ThPS (space group P4/nmm)
functional: PBEsol
formation energy per atom: -1.65 eV/atom

ordered TaAs0.5P0.5 (space group #44)
functional: MACE-MPA-0 (machine-learned potential)
Hill shear modulus: 122.0 GPa
E_VRH: 304.5 GPa
frequency of the highest optical mode at Γ in the computed cell: 339.6 cm⁻¹

Ge2HfSi2Ti2Zr (space group #6), superlattice, 2/2 stacking
functional: r2SCAN
atomic volume: 16.6 Å³ per atom

Cd2AsI, sheet
functional: rSCAN
remark: doubtful: it includes the strain energy of another functional's geometry
formation energy per atom: -0.37 eV/atom